DFT results

Calculations on Ca4Te3Br2 [C2/m] with r2SCAN+rVV10 shifted to the HSE06 gap yield a refractive index at long wavelengths of 2.16, an electronic permittivity of 4.68, a refractive index at 589 nm of 2.28, a birefringence at long wavelengths of 0.098, a birefringence at 589 nm of 0.135 and a Abbe number of 13.
Calculations on BaAs [P6̄2m, #189] with r2SCAN+rVV10 shifted to the HSE06 gap yield a refractive index at long wavelengths of 2.73, an electronic permittivity of 7.45, a refractive index at 589 nm of 2.97, a birefringence at long wavelengths of 0.460, a birefringence at 589 nm of 0.747 and an onset of direct absorption at 1 per μm of 1.74 eV.